Calculated properties

crystal; symmetry; case; method; result
Mg4CoNi; F-43m; (311) surface; DFT (r2SCAN); surface energy per unit area 1.10 J/m2
C1 N2 Ti6; No. 136; -; DFT (r2SCAN); volume per atom 12.5 Å^3/atom